First-principles data

r²SCAN gives an O atom (bonded to 2 In and 1 Ga at 1.85 to 2.35 Å) in amorphous InGaZnO4 of low density (5.53 g/cm³) (defect-free, quenched sample 5) (remark: such values missed their lab check; a learned potential made the glass) a ¹⁷O C_Q of 6.02 MHz and a quadrupolar asymmetry parameter η<sub>Q</sub> of 0.54.